Calculated properties

DFT (LDA) run on Sc2Y2Ge2N (I4/mmm, #139) finished: density of electronic states g(E) within roughly 0.2 eV on either side of the Fermi level = 0.821 states/eV per atom
DFT (PBEsol) run on Al5PtNiCo2Ru (Amm2, #38) finished: density of electronic states g(E) within roughly 0.2 eV on either side of the Fermi level = 0.443 states/eV per atom